At the r2SCAN meta-GGA level, Mn2CrO6 (P4_2/mnm) shows a bulk modulus of 259 GPa.
According to r2SCAN meta-GGA, Ti2Co12P7 (P-6) has a volume of 11 Å³/atom.
According to r2SCAN meta-GGA, pyrite-type zinc peroxide has a density of 5.59 g/cm³ and a cohesive energy of 3.27 eV/atom. Experimentally, it has a density of 5.5 g/cm³ (298 K).
According to HSE06 hybrid DFT, Fe2GeO5 (Pbam) has a volume of 12 Å³/atom.
At the r2SCAN meta-GGA level, Sr2ThSe4 (Pbam) shows a magnetic moment of 0.0 μB/atom.
At the r2SCAN meta-GGA level, Mg2Al4ZrTiN8 (P1) shows a bulk modulus of 172 GPa.
According to r2SCAN meta-GGA, Zr3CoZn (P4mm) (remark: the magnetic order is undecided) has a magnetic moment of 0.1 μB/atom.
According to r2SCAN meta-GGA, Mn3PtSb2 (P-4m2) has a formation energy of -0.4 eV/atom.